Task: estimate the r²SCAN result for CdO (cadmium monoxide) [#87].
Answer: NN Cd–O separation 2.12 angstrom

Task: estimate the r²SCAN result for KThReN4 [#11].
Answer: electron effective mass me* along the b direction 1.1 m_0, effective electron mass at 23° to the [10−1] direction 1.3 m_0 and effective electron mass at 10° to the [101] direction 4.4 m_0